DFT results

We ran DFT-r2SCAN on CsFeNa₂O₃ (space group Pmmn, no. 59) and found that its highest spin moment of any atom is 3.600 μ_B.
When BiGeInTe₄ (space group I4̄m2, no. 119) (pressurized to 8 GPa) is calculated with DFT-PBE, the a is 5.887 Å, the lattice constant c is 11.43 Å, the density is 7.602 g cm⁻³, the avg. NN distance rNN is 2.857 Å, the d_min(In–first shell) is 2.946 Å and the largest In–ligand distance in the first coordination shell is 2.969 Å.